DFT results

bare GaN(10-10), ordered monolayer of the phosphonic acid C11H26NO3P (R-PO(OH)2 → RPO3H* + H*, R = 11-aminoundecyl, H* on a surface anion) by r²SCAN+rVV10 on rev-vdW-DF2 geometries (remark: this kind of calculation missed its lab check; at one density or more, protons moved, so the layer isn't quite the equation's product) -> most favourable monolayer density in terms of energy per molecule (of 2.43, 3.04 and 4.06) 3.04 molecules/nm²
Nb on Mo's site beside C on S's site in free-standing monolayer 2H-MoS$_2$ by rev-vdW-DF2 -> favoured charge state q for E$_F$ in the middle of the gap -1 e